Compound  System  Functional  Remark  Binding energy of SH relative to the free radical (Fermi energy at the a-InGaZnO<sub>4</sub> conduction-band minimum, positive if favourable) [eV]
an O vacancy with added SH near the interface of amorphous Al2O3 on amorphous InGaZnO4  0.6 Å into the amorphous Al2O3 from interface 1  HSE06  one site in one model; a lower structure may be missing; the passivant doesn't stay bonded at the defect; includes a wider rearrangement of the stack; not checked against measurements  0.98